compound & space group & case & functional & remark & result \\
\hline
AuORb & I4/mmm, tetragonal & - & DFT (PBEsol) & - & second-order elastic constant C44 7.25 GPa; VRH Poisson's ratio 0.313; longitudinal wave velocity of the polycrystalline aggregate 2.569 km s⁻¹; transverse elastic wave velocity in the polycrystal 1.340 km s⁻¹; θD from elastic constants 155.8 K \\
Ga4Pd3Pt & R3, rhombohedral & neutral Pd on the Pt site (PdPt), pure-element reservoirs, 32-atom supercell & r2SCAN meta-GGA & - & E_f 0.11 eV \\
Zr2N & P-3m1 & (10-10) surface, 8.5 Å film & r2SCAN meta-GGA & - & mean distance to the closest neighbouring atom 2.217 Å; slab thickness d between the centres of the outermost atoms 7.146 Å; minimum interatomic distance 2.129 Å \\
Al5W & P6_322, hexagonal & As substituting for Al (AsAl) (site 2 of 3), site fraction 1/40 & r2SCAN meta-GGA & - & unit-cell parameter a 4.878 Å; c 8.813 Å; average of the 12 shortest interatomic distances from the doping site 2.797 Å; change in cell volume per atom 0.157 % \\
(110)-oriented Al4Ni3Ru surface & P4/mmm, tetragonal & d_slab = 4.2 Å & N12 & - & average DOS within approximately ±0.2 eV of the Fermi level 0.673 states/eV per atom \\
SnTe4Y2 & C2/m, monoclinic & - & HSE06 hybrid DFT & doubtful: it includes the strain energy of another functional's geometry & E_form -1.26 eV/atom \\
Ca2Ga3Ru & P6_3/mmc, hexagonal & - & r2SCAN meta-GGA & - & average DOS within approximately ±0.4 eV of the Fermi level 0.518 states/eV per atom \\
Cu5NiV2 & P-4m2, tetragonal & - & DFT-LDA & doubtful: it includes the strain energy of another functional's geometry & enthalpy of mixing ΔH_mix from the I4/mmm end members VNi3 and VCu3 18.15 meV atom⁻¹ \\